compound, symmetry, case, method, result
TaW, P4/nmm, -, WC, density of states within about 0.4 eV of the Fermi level 0.712 states/eV per atom
In7NP6, Imm2, "neutral vacancy on the P sublattice (V_P) (site 3 of 3), 28-atom cell, chemical potentials of the pure elements", PET-OMat-S (machine-learned potential), formation energy 1.8 eV
BiPd9Hf2, P4/mmm, "neutral C at an interstitial site (C_i), calculated in a cell of 24 atoms", HSE06 hybrid DFT, density of states within about 0.4 eV of the Fermi level 0.338 states/eV per atom
GaIrV, P-62m, -, HISS, density of states within about 0.2 eV of the Fermi level 0.275 states/eV per atom